Crystal  Case  Method  Remark  Result
the reaction Ir(acac)2* + H* → Ir(acac)* + Hacac* on Al/Ir-terminated IrAl(110)  Hacac: acetylacetone (enol), acac: acetylacetonate  rev-vdW-DF2  the barrier may be far too high, as the path may not begin at the reactant's lowest pose; DFT didn't follow the whole path  Ir-O bond length in the transition state (breaking bond) 2.06 Å; O–H distance in the transition state, forming bond 2.43 Å; transition-state imaginary-mode wavenumber with immobile slab atoms, sign dropped 155 1/cm; Bader charge on the adsorbate in the transition state (net) -1.71 e; ZPE difference between transition state and initial state 0.00 eV
the reaction Ir(acac)(CO)2* → Ir(CO)2* + acac* on Ir(111)  acac: acetylacetonate  rev-vdW-DF2  a much lower path may exist; DFT didn't follow the whole path  Ir-O bond length in the transition state (breaking bond) 2.51 Å; transition-state imaginary-mode wavenumber with immobile slab atoms, sign dropped 40 1/cm; Bader charge on the adsorbate in the transition state (net) -0.37 e; ZPE difference between transition state and initial state -0.06 eV